Simulation summary

Calculations on a (100) slab of A-site-ordered perovskite Fe₄Cu₃YO₁₂ (terminated by a half layer of Fe, with 2 O beneath, from the bulk band edges) with r2SCAN+U yield an electron affinity of 5.61 eV.